[GGA-PBEsol] TaRuBa2O6 (Fm-3m): mean atomic volume = 13 Å³/atom
[PET-OMAD-S (machine-learned potential)] SiGe (P3m1), +1% uniaxial strain along [0001]: minimum optical phonon frequency ω_min at the Γ point (imaginary modes negative) = 59.46 cm-1
[PET-OMAD-S (machine-learned potential)] IrCu (P-6m2): mean atomic volume = 13 Å³/atom
[r²SCAN] C-type gadolinium sesquioxide: formation energy = -3.7 eV/atom; vs measured: formation enthalpy = -1817.1 kJ/mol (298 K)
[GGA-PBE] PtMnAs (F-43m), on the lattice of MnPtSb: mean nearest-neighbour distance = 2.697 angstrom, ⟨d⟩ from the As site to its 4 NNs = 2.697 angstrom
[PBE0@PBE] WSnO5 (Cm), at 10 GPa: calculated energy gap = 4.5 eV
[GGA-PBEsol] BiLiS3 (R-3c): formation energy = -0.2 eV/atom
[MACE-MPA-0 (machine-learned potential)] Nb2HfCN2 (P3m1): elastic constant C44 = 171.2 GPa, polycrystalline Poisson's ratio ν (Hill average) = 0.322, longitudinal sound velocity vl (polycrystalline) = 6.958 km/s, polycrystalline transverse sound velocity = 3.563 km/s, Debye temperature derived from elastic moduli = 529.2 K
[r²SCAN] Cu2AgBr3 (Cmcm): calculated Eg^dir = 1.142 eV
[GGA-PBE] barium disilicate (BaSi2O5) (C2/m): formation energy = -2.6 eV/atom; vs measured: BaSi2O5 (Pnma): formation enthalpy = -585.5 kcal/mol (298 K)
[r2SCAN+rVV10] PbSiCSn (R3m), on the lattice of GeSiCSn: DOS near EF (about ±0.2 eV) = 0.300 states/eV per atom, mean magnitude of the group velocity on the Fermi surface = 9.688 10⁵ m/s
[PBEsol+D3(BJ)] BaPbPBr (Pmm2): mean atomic volume = 42 Å³/atom